Compound; Symmetry; Functional; Remark; Highest phonon wavenumber at q = 0 (without LO–TO splitting) [cm^-1]
Al3Co2; P-3m1, No. 164; GGA-PBEsol; without LO-TO splitting; 391
AgAuPtY; I-4m2, No. 119; HSE06 hybrid DFT; without LO-TO splitting; 188